Calculated properties

According to r2SCAN meta-GGA, the 237Np Mössbauer spectrum of NpNbO₄ [C2/c] has a Np isomer shift relative to NpAl₂ of 28 mm/s.